1. WHfS2Se2 (space group P3m1, #156), Va_{Se}^{×} (next to 3 W), 24-atom supercell: rVV10 average outward displacement of the defect's nearest neighbors -0.037 Å, maximum displacement of a host atom from its unrelaxed position 0.173 Å
2. Ti3Se4 (space group P6_3/m, #176), Va_{Se}^{×} (6-fold site), 28-atom supercell: DFT (PBEsol) average outward displacement of the defect's nearest neighbors 0.018 Å, maximum displacement of a host atom from its unrelaxed position 0.071 Å
3. WTiBi2O8 (space group C2, #5), Va_{O}^{×} (site 3 of 4), 24-atom supercell: DFT (PBE) (remark: doubtful: the result may have an error that comes from the set-up or the analysis) average outward displacement of the defect's nearest neighbors 0.101 Å
4. Al2GaN3 (space group P3m1, #156), Al_{Ga}^{×} (site 1 of 2), 48-atom supercell: DFT (PBEsol) average outward displacement of the defect's nearest neighbors -0.043 Å, maximum displacement of a host atom from its unrelaxed position 0.055 Å
5. TaNbC2 (space group Pmma), neutral C vacancy (next to 4 Nb and 2 Ta), 32-atom cell: DFT (PBEsol) average outward displacement of the defect's nearest neighbors 0.070 Å, maximum displacement of a host atom from its unrelaxed position 0.110 Å
6. hcp Cu, Va_{Cu}^{×}, 36-atom simulation cell, +2% equibiaxial strain parallel to (0001): DFT (PBEsol) average outward displacement of the defect's nearest neighbors -0.023 Å, maximum displacement of a host atom from its unrelaxed position 0.028 Å
7. ordered W0.75Mo0.25O3 (space group P4mm, #99), Mo_{W}^{×} (site 1 of 3), 32-atom supercell: DFT (PBEsol) average outward displacement of the defect's nearest neighbors -0.009 Å, maximum displacement of a host atom from its unrelaxed position 0.015 Å
8. ZrO2 (space group Pca2_1, #29), Va_{Zr}^{×}, 24-atom supercell: r2SCAN meta-GGA average outward displacement of the defect's nearest neighbors 0.218 Å, maximum displacement of a host atom from its unrelaxed position 0.838 Å
9. AlGa5PAs5 (space group Pm, #6), Al_{Ga}^{×} (site 2 of 5), 24-atom supercell: DFT (PBE) average outward displacement of the defect's nearest neighbors -0.007 Å, maximum displacement of a host atom from its unrelaxed position 0.008 Å
10. YSc5N6 (space group P-3m1), neutral Sc vacancy (site 2 of 3), 36-atom cell: DFT-LDA average outward displacement of the defect's nearest neighbors 0.162 Å, maximum displacement of a host atom from its unrelaxed position 0.163 Å
11. Hf2ZrS4Se2 (space group C2/m), neutral Se-on-Hf antisite, 27-atom cell: r2SCAN+D3(BJ) average outward displacement of the defect's nearest neighbors 0.003 Å, maximum displacement of a host atom from its unrelaxed position 0.092 Å
12. h-Al2Ti, Va_{Ti}^{×}, 36-atom supercell: DFT (PBEsol) average outward displacement of the defect's nearest neighbors -0.032 Å, maximum displacement of a host atom from its unrelaxed position 0.114 Å
13. half-Heusler TiCoSb (space group F-43m), neutral Ti vacancy, 24-atom cell: r2SCAN meta-GGA average outward displacement of the defect's nearest neighbors 0.005 Å, maximum displacement of a host atom from its unrelaxed position 0.024 Å
14. ordered InP0.25As0.75 (space group R3m, #160), Va_{As}^{×} (site 3 of 3), 32-atom supercell: r2SCAN meta-GGA average outward displacement of the defect's nearest neighbors -0.171 Å, maximum displacement of a host atom from its unrelaxed position 0.306 Å
15. MgRbH3 (space group Pm-3m, #221), Va_{H}^{×}, 40-atom supercell: DFT (PBEsol) average outward displacement of the defect's nearest neighbors 0.057 Å, maximum displacement of a host atom from its unrelaxed position 0.057 Å
16. VMoS4 (space group P-6m2, #187), Va_{V}^{×}, 24-atom supercell: PBE+D3(BJ) average outward displacement of the defect's nearest neighbors 0.073 Å, maximum displacement of a host atom from its unrelaxed position 0.088 Å
17. MgNiTi2O6 (space group R3), neutral Mg vacancy, 40-atom cell: DFT (PBEsol) average outward displacement of the defect's nearest neighbors 0.112 Å, maximum displacement of a host atom from its unrelaxed position 0.203 Å
18. Ti5Te4 (space group I4/m, #87), Va_{Ti}^{×} (12-fold site), 27-atom supercell: DFT (PBEsol) average outward displacement of the defect's nearest neighbors -0.034 Å, maximum displacement of a host atom from its unrelaxed position 0.111 Å
19. ordered Hf0.25Zr0.25Ti0.5O2 (space group Cm, #8), Va_{Ti}^{×} (site 1 of 2), 36-atom supercell: r2SCAN meta-GGA average outward displacement of the defect's nearest neighbors 0.094 Å, maximum displacement of a host atom from its unrelaxed position 0.453 Å
20. C14 Ru2Sc, Va_{Ru}^{×} (site 2 of 2), 36-atom supercell: DFT (PBE) average outward displacement of the defect's nearest neighbors -0.027 Å, maximum displacement of a host atom from its unrelaxed position 0.031 Å
21. Li2O (space group R-3m, #166), Va_{Li}^{×}, 24-atom simulation cell, +1.6% equibiaxial strain parallel to (111): DFT (PBEsol) average outward displacement of the defect's nearest neighbors 0.091 Å, maximum displacement of a host atom from its unrelaxed position 0.211 Å
22. SnSi4CGe4 (space group Cm), neutral Si-on-Ge antisite (site 2 of 4), 30-atom cell: DFT (PBE) average outward displacement of the defect's nearest neighbors -0.041 Å, maximum displacement of a host atom from its unrelaxed position 0.047 Å
23. PdPt3GeSi3 (space group Pm, #6), Va_{Pt}^{×} (next to 1 Ge, 2 Pd, 2 Pt and 5 Si), 32-atom supercell: r2SCAN meta-GGA average outward displacement of the defect's nearest neighbors -0.091 Å, maximum displacement of a host atom from its unrelaxed position 0.208 Å
24. ordered Sr0.5Ca0.5AlO3 (space group P4/mmm, #123), Va_{Al}^{×}, 30-atom supercell: DFT (PBE) average outward displacement of the defect's nearest neighbors 0.262 Å, maximum displacement of a host atom from its unrelaxed position 0.797 Å
25. BiMnS2Cl (space group C2/m, #12), S_{Cl}^{×}, 30-atom supercell: DFT (PBEsol) average outward displacement of the defect's nearest neighbors -0.134 Å, maximum displacement of a host atom from its unrelaxed position 0.414 Å
26. ordered Ge0.5Si2Sn0.5C2 (space group P3m1, #156), C_{Si}^{×} (site 2 of 4), 30-atom supercell: DFT (PBE) average outward displacement of the defect's nearest neighbors -0.261 Å, maximum displacement of a host atom from its unrelaxed position 0.276 Å
27. WTiO5 (space group Pmc2_1, #26), Va_{O}^{×} (site 5 of 5), 28-atom supercell: DFT (PBE) average outward displacement of the defect's nearest neighbors 0.473 Å, maximum displacement of a host atom from its unrelaxed position 0.710 Å
28. Si3CGe2 (space group P3m1, #156), Va_{Si}^{×} (next to 4 Ge), 24-atom supercell: DFT (PBEsol) average outward displacement of the defect's nearest neighbors -0.390 Å, maximum displacement of a host atom from its unrelaxed position 0.409 Å
29. ordered W0.5Mo0.5SSe (space group P3m1, #156), S_{Mo}^{×}, 24-atom supercell: PBE+D3(BJ) average outward displacement of the defect's nearest neighbors 0.083 Å, maximum displacement of a host atom from its unrelaxed position 0.126 Å
30. ordered Hf1.5Ti1.5N2O3 (space group Amm2, #38), Hf_{Ti}^{×} (next to 3 N and 3 O), 48-atom supercell: r2SCAN meta-GGA average outward displacement of the defect's nearest neighbors 0.069 Å, maximum displacement of a host atom from its unrelaxed position 0.114 Å
31. Al2GaSb3 (space group P3m1, #156), Va_{Al}^{×} (site 2 of 2), 24-atom supercell: DFT (PBE) average outward displacement of the defect's nearest neighbors -0.234 Å, maximum displacement of a host atom from its unrelaxed position 0.287 Å
32. AlInBN3 (space group Cm, #8), B_{Al}^{×} (site 2 of 2), 36-atom supercell: DFT (PBEsol) average outward displacement of the defect's nearest neighbors -0.102 Å, maximum displacement of a host atom from its unrelaxed position 0.286 Å